DFT results

MACE-MPA-0 (machine-learned potential) run on SrB2PtO6 (R-3), Al substituting for B, 1 in 8 finished: ΔE_sub = -0.8 eV